Q: What does r2SCAN meta-GGA give for La3Tm2Ru2 intermetallic (space group C2/c)?
A: The E_form is -0.34 eV per atom.